Simulation summary

Within HSE06 hybrid DFT, TbAlS3 (space group R3m) (remark: 4f levels left out) is found to have a calculated minimum direct band gap of 2.83 eV.

Ba3Hg3Bi4 (space group I-43d) was studied in DFT (PBE), where its ΔEf equals -0.61 eV/atom.